zinc-blende indium(III) arsenide | r2SCAN (remark: the host's gap nearly or wholly closes in this functional) | phonon f_max: 7.16 THz | angle-averaged slow transverse acoustic (STA) wave speed: 2.17 km s⁻¹ | directionally averaged fast transverse sound velocity: 2.51 km s⁻¹ | direction-averaged v_LA: 4.23 km s⁻¹
zinc-blende gallium antimonide | HSE06 (partly with r2SCAN force constants) | phonon f_max: 7.18 THz | angle-averaged slow transverse acoustic (STA) wave speed: 2.40 km s⁻¹ | directionally averaged fast transverse sound velocity: 2.68 km s⁻¹ | direction-averaged v_LA: 4.34 km s⁻¹
indium gallium zinc oxide (R3m), chemically ordered configuration | HSE06 (partly with r2SCAN force constants) | phonon f_max: 20.3 THz | angle-averaged slow transverse acoustic (STA) wave speed: 3.12 km s⁻¹ | directionally averaged fast transverse sound velocity: 3.43 km s⁻¹ | direction-averaged v_LA: 6.48 km s⁻¹
zinc-blende aluminium phosphide | HSE06 (partly with r2SCAN force constants) | phonon f_max: 15.1 THz | angle-averaged slow transverse acoustic (STA) wave speed: 4.43 km s⁻¹ | directionally averaged fast transverse sound velocity: 5.14 km s⁻¹ | direction-averaged v_LA: 8.32 km s⁻¹
sapphire (aluminum oxide) | PBEsol (partly with r2SCAN force constants) | phonon f_max: 26.0 THz | angle-averaged slow transverse acoustic (STA) wave speed: 6.07 km s⁻¹ | directionally averaged fast transverse sound velocity: 6.51 km s⁻¹ | direction-averaged v_LA: 10.7 km s⁻¹
baddeleyite (zirconium dioxide) | r2SCAN | phonon f_max: 24.2 THz | direction-averaged v_LA: 7.67 km s⁻¹
w-indium(III) nitride | HSE06 (partly with r2SCAN force constants) | phonon f_max: 18.5 THz | angle-averaged slow transverse acoustic (STA) wave speed: 2.79 km s⁻¹ | directionally averaged fast transverse sound velocity: 2.97 km s⁻¹ | direction-averaged v_LA: 5.74 km s⁻¹